F interstitial in 10:1:1 (In:Ga:Zn) amorphous In-Ga-Zn oxide, averaged over sites by HISS + transition-state theory with r²SCAN prefactors (remark: a learned potential made the glass; not checked against measurements; a lower hop is often missed; one hop doesn't show how mobile it is) -> log10 of the F jump frequency per second via the lowest-barrier path, q = -1, at 100 °C -3.7, log10 of the F jump frequency per second via the lowest-barrier path, q = -1, at 250 °C 1.1, log10 of the F jump frequency per second via the lowest-barrier path, q = -1, at 400 °C 3.7
an O vacancy holding one H in amorphous In-Sn-Zn oxide (In:Sn:Zn = 3:1:2), mean over sites by r²SCAN + transition-state theory (remark: a learned potential made the glass; not checked against measurements; in r2SCAN it would probably ionise first at some sites) -> common logarithm of the jump frequency in s⁻¹, lowest-barrier step from H on a metal to a hydroxyl group, charge +1, 100 °C -0.8